Calculated properties

When Zr at the (10-13)[1-210] symmetric tilt grain boundary in hcp Ru (one solute atom per 0.67 nm²) is calculated with PBEsol (remark: the same calculation in r2SCAN missed its lab check), the E_seg,min (from a bulk Ru substitutional site, negative if bound) is -1.00 eV.